First-principles data

According to DFT-HSE06, V(Ge)–C(Ge) in diamond-cubic Ge (at the measured lattice, charge -2, spin 1, about Cs symmetry, nucleus: Ge with 4 Ge at 2.46 to 2.51 Å, 4.92 Å from the atom with the most spin, mean of 2 alike) has a N↑ − N↓ in the atom's Voronoi cell of 0.019 electrons, a l = 0 projected spin population in the atom's PAW sphere of 0.002 electrons and a l = 1 component of the spin population in the atom's PAW sphere of 0.011 electrons. According to PBEsol on HSE06 geometries, W(Hf)–La(Hf) in monoclinic HfO2 (charge 0, spin 1/2, about C1 symmetry, nucleus: Hf with 7 O at 2.04 to 2.22 Å, 3.38 Å from the atom with the most spin) has a N↑ − N↓ in the atom's Voronoi cell of 0.010 electrons. At the DFT-HSE06 level, S on C's site next to a vacancy of Si in 4H-SiC (P63mc) (4H polytype, charge -1, spin 1/2, on the hexagonal site of C and the quasi-cubic site of Si, about C1 symmetry, nucleus: Si with 4 C at 1.84 to 1.91 Å, 1.84 Å from the atom with the most spin) shows a N↑ − N↓ in the atom's Voronoi cell of 0.005 electrons, a l = 0 projected spin population in the atom's PAW sphere of -0.004 electrons, a l = 1 component of the spin population in the atom's PAW sphere of -0.010 electrons and an atomic d spin population ρ_d (PAW sphere) of 0.011 electrons. At the r²SCAN on HSE06 geometries level, Sb(Si)–S(Si) in c-Si (charge 0, spin 1/2, about C3v symmetry, nucleus: Si with 4 Si at 2.36 Å, 4.46 Å from the atom with the most spin, mean of 3 alike) (remark: the cell is far too small for this state) shows a N↑ − N↓ in the atom's Voronoi cell of 0.002 electrons.